DFT results

1. Ti2NBr (P-6m2, #187), (11-20) surface, film thickness 7.7 Å: GGA-PBE mean nearest-neighbor separation 2.201 Å, geometric slab thickness excluding atomic radii 7.821 Å, minimum nearest-neighbour distance 1.966 Å